Calculated properties

Within DFT-PBE, nitrogen-site sulfur (site 3 of 8) in ordered Sn0.5Ge0.5Si2N4 in Pm (1/16 substitution) is found to have a lattice parameter a of 7.694 Å, a b-axis length of 3.075 Å, a lattice parameter c of 7.931 Å, an average bond length at the dopant site (3 nearest neighbors) of 2.208 Å and a relative change in volume per atom of 1.830 %.

Within DFT-PBEsol, HfZr3Ti2N6 in P-3m1 is found to have a lattice parameter a of 3.139 Å and a lattice parameter c of 15.35 Å.